First-principles data

crystal  space group  system  theory  remark  result
HfV4C5  R-3m  -  r2SCAN  -  calculated electronic band gap 0.0 eV
AuCuAs2O2Se2  P-4m2  -  r2SCAN  -  enthalpy of formation -0.2 eV per atom
trigonal In₃Co₂Ag₄Au₃  P3m1  -  HSE06  -  electronic DOS in a window of about ±0.4 eV centered on the Fermi energy 0.269 states/eV per atom; DOS spin polarization near EF -17.72 %; largest on-site spin moment 1.979 μ_B
Cs3NaAu2Sb2  Pm  -  PBEsol  -  Debye characteristic temperature from elastic data 87.38 K
tetragonal Pb₄CdSe₅  I4/mmm  -  HSE12s  -  calculated direct band gap 1.008 eV; hole conductivity effective mass (directional harmonic mean) 0.214 m_0
akimotoite (magnesium metasilicate)  -  -1.5% uniaxial strain parallel to [11̄00]  r2SCAN  -  ΔE vs. the undeformed cell 2.623 meV/atom; uniaxial tensile stress (negative in compression) -6.090 GPa
rhombohedral InZn₃Y₄  R3̄m  biaxially strained by +2% in the (112̄0) plane  r2SCAN  -  electronic DOS in a window of about ±0.2 eV centered on the Fermi energy 0.757 states/eV per atom; ΔE vs. the undeformed cell 7.268 meV/atom; mean biaxial stress (tension positive) 2.437 GPa
TiBi  P213  -  mBEEF  -  electronic DOS in a window of about ±0.2 eV centered on the Fermi energy 0.587 states/eV per atom
cubic K2SnCl6  Fm-3m  -  r2SCAN  -  calculated direct band gap 2.981 eV
Sr2Zn3Al5  P-4m2  +3% biaxial strain in the (110) plane, other dimensions held  LAK  doubtful  electronic DOS in a window of about ±0.2 eV centered on the Fermi energy 0.340 states/eV per atom
cubic PtRuP  F4̄3m  biaxially strained by -0.5% in the (110) plane  r2SCAN  -  density 12.61 g/cc; average nearest-neighbor distance ⟨dNN⟩ 2.401 Å; minimum distance from Pt to its nearest neighbors 2.404 Å; longest Pt bond length in the first coordination shell 2.415 Å; strain along the (110) plane normal 0.527 %
tetragonal Cu₄Au₄Ge  I4/mmm  -  PBEsol  -  lowest optical phonon frequency at Γ (imaginary shown as negative) 10.14 1/cm